1. low-density a-InGaZnO₄ (ρ = 4.75 g/cm³), O atom (bonded to 1 In and 2 Ga; 3.79 Å from the defect) at an O vacancy holding two H (charge 0; as two H on metals; the missing O was bonded to 1 In and 3 Zn; nearest metals Zn at 1.9 Å, In at 2.0 Å, Zn at 2.1 Å, Zn at 2.9 Å and Zn at 3.1 Å): r2SCAN meta-GGA (remark: such values missed their lab check; a learned potential made the glass) electric quadrupole coupling constant C_Q of the O-17 nucleus 4.99 MHz, quadrupolar asymmetry 0.49